| Crystal | Symmetry | System | Method | Remark | Result |
|---|---|---|---|---|---|
| Pt(MeCp)Me3 adsorbed on Si(100)-(2×1), with one OH and one H on each dimer, and every OH on the same side of the row | - | coverage 0.85 per nm², intact | r2SCAN+rVV10 | not checked against measurements | binding energy to the surface (negative if bound) -0.66 eV |
| fluorinated α-Al2O3(1-102), with 8.2 terminal F and 8.2 bridging F per nm² | - | surface F atom (bonded to Al; level with the surface's top heavy atom; one of 10 alike) | HSE06 ΔSCF on r2SCAN+rVV10 geometries | its lab check passed, but had no case like this; the surface is metastable, as it has a lower form | F 1s BE (vs. E_vac, one-point calibration to experiment) 692.79 eV |
| amorphous 3:1:2 indium-gallium-zinc oxide | - | O atom (neighbours Ga at 1.90 Å (which has 5 O), Zn at 1.91 Å (5 O), In at 2.08 Å (5 O); 2.57 Å from the defect) at an O vacancy (charge +2; the missing O was bonded to 3 In and 1 Zn; nearest metals In at 2.4 Å, In at 2.5 Å, In at 2.6 Å, Zn at 2.8 Å and In at 3.5 Å) | HSE06 ΔSCF on r2SCAN geometries | not checked against measurements; a learned potential made the glass; without the cell's charged background, about 0.2 eV higher per unit of positive charge | O 1s core-level binding energy shift relative to the O average in the defect-free film 0.03 eV |
| amorphous Si3N4 with 4.3 NH2 and 4.3 NH per nm² | - | C atom (bonded to 3 H and N; one of 8 alike) of intact adsorbed Sn(NMe2)4, coverage 0.86 per nm² | r2SCAN+rVV10 | one small patch, and a learned potential made the glass; the surface is metastable, as it has a lower form; partly dissociated, with a bond stretched by over 18%; a bond of the surface opens | min. C-H bond distance 1.09 Å; largest bonded C–H distance 1.10 Å; interatomic distance between bonded C and N atoms 1.46 Å; vertical position with respect to the top non-H surface atom prior to adsorption 1.8 Å |
| amorphous 1:1:4 indium-gallium-zinc oxide | - | 12 O atoms (those within 4 Å of the defect) at an O vacancy (charge +2; the missing O was bonded to 2 In, 1 Ga and 1 Zn; nearest metals In at 1.9 Å, Zn at 2.0 Å, Ga at 2.4 Å, In at 2.6 Å and Zn at 3.2 Å) | r2SCAN | not checked against measurements; a learned potential made the glass; without the cell's charged background, about 0.2 eV higher per unit of positive charge | mean initial-state O 1s core-level shift (CLS) in binding energy vs. the same atoms without the defect -0.06 eV |
| excess chlorine atom in a-Ti35Si22N43 | - | in one cell, at the highest saddle of the easiest endless path, with nearby atoms Si 2.52, Ti 2.54, N 2.60, Si 2.61, Ti 2.61, Ti 2.62, N 2.64, N 2.81, N 2.87, Ti 3.02 Å away, without zero-point energy | r2SCAN | not checked against measurements; the glass itself settled at a site, which makes this unsure; a most stable site has a host atom moved to another place, and a lower one may have been missed; the chain of hops may not join up in DFT; for H in metallic glasses such barriers are mostly above the measured ones; a learned potential made the glass | diffusion activation energy 2.98 eV |
| AlTi | P4/mmm, tetragonal | glide on (111) with slip vector 1/2[1-10], under 3% compressive strain along the plane's normal, counting the work against that constant stress | r2SCAN | not checked against measurements; a lower, probably false magnetic state was set aside | unstable stacking-fault energy, relaxed only along the normal 1203 mJ/m²; u_max/u_slip on the γ-line, with relaxation only perpendicular to the slip plane 0.5 |
| RuLuB4 | Pbam, orthorhombic | r2SCAN structure, axes c < a < b | r2SCAN + Boltzmann transport with a constant mean free path | this method missed its lab check | ordinary low-field Hall coefficient RH for B ∥ a at 295 K (negative for electrons) -5.82 ×10⁻¹⁰ m³/C; ordinary Hall effect (OHE) coefficient in a weak b-axis magnetic field at 295 K (negative for electrons) -7.31 ×10⁻¹⁰ m³/C; ordinary part of the weak-field Hall coefficient at 295 K for H//c (RH < 0 if electron-like) -5.11 ×10⁻¹⁰ m³/C; directional mean of the ordinary Hall coefficient for ωcτ ≪ 1 at 295 K (RH < 0 for electrons) -6.08 ×10⁻¹⁰ m³/C |
| H interstitial in amorphous Ga-Zn-O (Ga:Zn = 5:1) | - | 174-atom sample no. 2 | DD-PBE0 + transition-state theory with r2SCAN prefactors | a learned potential made the glass; the activation energy is too high, to judge by measurements | lg(D / cm² s⁻¹) at 100 °C, Fermi level at EC, with trapping at charge -1 -29.8; lg(D / cm² s⁻¹) at 200 °C, Fermi level at EC, with trapping at charge -1 -23.9; lg(D / cm² s⁻¹) at 300 °C, Fermi level at EC, with trapping at charge -1 -20.1; lg(D / cm² s⁻¹) at 400 °C, Fermi level at EC, with trapping at charge -1 -17.4 |
| surface reaction SiClF2(a) → SiF2(a) + Cl(a) on the Si termination of hexagonal MoSi2(10-11) | - | - | harmonic transition-state theory on optB88-vdW//rev-vdW-DF2 | the same calculation in rev-vdW-DF2 missed its lab check on barriers; the saddle has no imaginary mode on a rigid slab | log10 of the forward rate constant in s⁻¹ at 200 °C 11.1; log10 of the forward rate constant in s⁻¹ at 300 °C 11.4; log10 of the forward rate constant in s⁻¹ at 400 °C 11.5; log10 kb (s⁻¹ per site, unit coverages) at 300 °C 6.9 |
| amorphous SiO2 with 4.1 OH/nm² | - | bis(cyclopentadienyl)dimethylhafnium adsorbed, 1.45 nm² cell, gas at 10 Pa | transition-state theory on ωB97M-V//r2SCAN+rVV10 | not checked against measurements; one patch of a glass that a learned potential made; the slab has a lower form | log10 of the equilibrium fractional coverage by the intact molecule at 250 °C, ignoring reactions -2.7 |
| bare Mo(110) surface | - | reaction Mo(PhEt)2 → C16H19Mo* + H* (by C-H scission; Mo(PhEt)2 = bis(ethylbenzene)molybdenum) at a full inhibitor layer of (dimethylamino)trimethylsilane (bound by SiMe3(NMe2) → SiC5H14N* + ½ H2; 2.0 per nm²), less one molecule per cell,, 1.54 nm² cell | r2SCAN+rVV10 | not checked against measurements; a structure isn't fully relaxed | saddle-point energy relative to the isolated reactants -3.09 eV; transition-state energy difference between the inhibited and uninhibited surfaces (inhibited − uninhibited, each at its best site) 0.44 eV; adsorbed-product state energy with respect to the isolated reactants -3.51 eV |
| wurtzite Ga0.75Sc0.25N with B on 12.5% of the cation sites | - | stress-free, one quasi-random Ga30Sc12B6N48 cell | r2SCAN+rVV10 | - | Q_Bader(Ga), mean 1.64 e; Q_Bader(B), mean 2.24 e; Q_Bader(Sc), mean 1.90 e; Q_Bader(N), mean -1.78 e |
| CoLaGe3 | I4mm, tetragonal | r2SCAN structure | r2SCAN + spin-orbit coupling + Boltzmann transport with a constant relaxation time | the same calculation in r2SCAN missed its lab check on Hall coefficients for a constant mean free path | ordinary low-field Hall coefficient RH for B ∥ a at 295 K (negative for electrons) 2.30 ×10⁻¹⁰ m³/C; ordinary part of the weak-field Hall coefficient at 295 K for H//c (RH < 0 if electron-like) 2.47 ×10⁻¹⁰ m³/C; directional mean of the ordinary Hall coefficient for ωcτ ≪ 1 at 295 K (RH < 0 for electrons) 2.35 ×10⁻¹⁰ m³/C |
| CH2CH adsorbed on the Ru (0001) facet | - | - | r2SCAN+rVV10//rev-vdW-DF2 | the same calculation in rev-vdW-DF2 missed its lab check | formation energy relative to CH4(g) and H2(g) 1.28 eV |
| Rh atom inserted into amorphous Ru50Ta50 | - | relaxed from the largest voids, mean over sites | PBEsol on r2SCAN geometries | not checked against measurements; a learned potential made the glass; other atoms move most in some hops | E_sol at the saddle point of the easiest hop, referenced to bulk Rh 0.87 eV |
| unsupported (111) nanosheet comprising 5 cationic layers of orthorhombic Pca21-HfO2 | - | polar axis c, with 4 H2O taken up on each face per 45 Å² cell | LDA on r2SCAN+rVV10 geometries | not checked against measurements | E_rel of the parent crystal (reference: bulk monoclinic P21/c) 48.6 meV per cation |
| Cl atom elimination from ReOCl2 upon gas-phase electron capture to leave the ReOCl⁻ anion | - | - | r2SCAN-D4//ωB97X-D3(BJ) | not checked against measurements | thermodynamic threshold energy at 0 K 2.49 eV |
| unsupported 4-cation-layer Hf0.5Zr0.5O2 (001) slab cleaved from the monoclinic P21/c phase | - | Hf and Zr in alternate planes, bare | r2SCAN on r2SCAN+rVV10 geometries | not checked against measurements | surface formation energy (mean of both faces) 1.64 J m⁻²; energy with respect to the bulk monoclinic (P21/c) phase 682.0 meV per cation; E_rel of the parent crystal (reference: bulk monoclinic P21/c) 0.3 meV per cation; magnitude of the vacuum-level step across the film 0.05 eV |
| V_O defect in amorphous InGaZnO4 | - | 168-atom sample no. 8 | r2SCAN + transition-state theory | a learned potential made the glass; not checked against measurements; corrected for the glass's own relaxation; a lower path may be missing | lg(D / cm² s⁻¹) at 100 °C for q = +2 -18.8; lg(D / cm² s⁻¹) at 200 °C for q = +2 -15.1; lg(D / cm² s⁻¹) at 300 °C for q = +2 -12.8; lg(D / cm² s⁻¹) at 400 °C for q = +2 -11.2 |
| amorphous In-Ga oxide (In:Ga = 3:1) | - | Ga atom (bonded to 5 O; 3.20 Å from the defect) at interstitial H (charge +1; as a hydroxyl; nearest metals In at 2.4 Å, Ga at 2.6 Å, In at 2.7 Å, In at 2.9 Å and Ga at 3.2 Å) | HSE06 on r2SCAN geometries | such values missed their lab check; a learned potential made the glass | ⁷¹Ga quadrupolar coupling constant C_Q 23.7 MHz |
| otherwise clean Si0.5Ge0.5(001)(2×1) of an unrelaxed epilayer lattice-locked to silicon, −2.0% biaxial strain | - | reaction PH* → P* + H* (decomposition of an adsorbed fragment; the group's H moves to a surface Si atom that is two bonds from its site) bridging the two atoms of one dimer (Si and Si), 2.36 nm² cell | transition-state theory on r2SCAN+rVV10 | this method missed its lab check on barriers; one random arrangement of the alloy; the path was followed in a higher electronic state | log10 k (k in s⁻¹) at 400 °C 6.0; log10 k (k in s⁻¹) at 600 °C 7.6; log10 k (k in s⁻¹) at 800 °C 8.6; log10 k (k in s⁻¹) at 1000 °C 9.3 |
| gas-phase dissociative ionization e⁻ + Se(NHMe)2 → Se(NHMe) + NHMe⁺ (rearranged) + 2 e⁻ | - | - | PBE0-D3(BJ)//ωB97X-D3(BJ) | not checked against measurements | thermodynamic threshold energy at 0 K 8.11 eV |
| cleavage of the In–As bond by aqueous HF2⁻ in the In(OH)2(H2O)-AsH2 cluster model of InAs | - | 3 further explicit waters, etchant at 1 mol/L, a path on which the metal first binds the new group | LC-ωPBE-D3(BJ)/SMD//B3LYP-D4 | this method missed its lab check; includes the metal's uptake of water; the metal may hold too few waters | ΔG of INT3 vs. separated reactants (bond intact, new ligand other than H2O on the metal, 25 °C) 5.7 kJ mol⁻¹; fourth transition-state free energy with respect to infinitely separated reactants (indium–arsenic bond cleavage, 25 °C) 20.5 kJ mol⁻¹; ΔG of the product complex vs. separated reactants (25 °C) 12.8 kJ mol⁻¹ |
| GaAs | F-43m, cubic | primary knock-on arsenic atom, bonded to 4 Ga, 144-atom cell at 0 K, kicked about 3° off [100], 52° from pointing at a bonded neighbour, on a line that passes 1.9 Å from the Ga atom 4.3 Å ahead, one trajectory after a recoil of 13.1 eV | r2SCAN | not checked against measurements | maximum potential energy along the trajectory relative to the perfect crystal 11.16 eV |
| Co native oxide surface model: wurtzite CoO(0001), 5.7 OH/nm², all bridging | - | reaction HfCl4 → HfCl3* + Cl* at a full inhibitor layer of acetic acid (bound by AcOH + OH* → C2H3O2* + H2O; 5.7 per nm²), less one molecule per cell,, 1.40 nm² cell | HSE06-D3(BJ)//r2SCAN+rVV10 | not checked against measurements; from a constrained structure, not a true saddle | saddle-point energy relative to the isolated reactants -1.92 eV; transition-state energy relative to the adsorbed state 0.29 eV; transition-state energy difference between the inhibited and uninhibited surfaces (inhibited − uninhibited, each at its best site) 1.05 eV |
| gaseous RhCl2Br | - | name: bromodichlororhodium | CCSD(T)//ωB97X-D3(BJ) | not checked against measurements; a ground state's spin is unsure; spin-contaminated | E(neutral) − E(anion) with both at the neutral equilibrium geometry 2.94 eV |
| rutile GeO2 | - | diffusion of interstitial gallium, path: the lowest for long-range travel along one line, charge +3 | r2SCAN | not checked against measurements | migration barrier 0.38 eV |
| 2-atom iridium cluster supported on the bare (10-10) surface of wurtzite ZnO | - | lowest flat-lying form | r2SCAN+rVV10 | - | min. d(Ir–Ir), intracluster 2.32 Å; shortest distance to a surface O atom 2.05 Å; Σq_Bader over the cluster atoms 0.10 e; net Hirshfeld spin moment of the cluster 3.6 μB; energy to detach the cluster from the support with its shape held frozen (positive if bound) 4.25 eV |
| the gas-phase dissociative electron attachment e⁻ + Pd(allyl)F → PdF + allyl⁻ | - | - | ωB97M-V//ωB97X-D3(BJ) | not checked against measurements; unsure, as CCSD(T) disagrees | thermodynamic threshold energy at 0 K 2.05 eV |
| the first transition state in the aqueous cleavage of the Si-H bond of Si(SiH3)3-H (a cluster model of silicon) by NH3 | - | 3 further explicit waters, etchant at 1 mol/L, direct path with no adduct; at this point: Si-N forms and Si-H breaks | B3LYP-D4/C-PCM | - | distance between the central Si and the leaving H 2.708 Å; magnitude of the unstable-mode frequency 149 cm^-1; forming Si–N bond distance 1.859 Å; angle between the incoming and leaving groups at the reaction center 66 ° |
| Nb(CH3)3Cl2 + Si2H6 → Nb(SiH3)(CH3)3Cl + SiH3Cl (silylation, gas phase) | - | - | r2SCAN-D4//ωB97X-D3(BJ) | not checked against measurements | H(TS) − H(separated reactants) at 298 K on the singlet (S = 0) surface 169.7 kJ mol⁻¹ |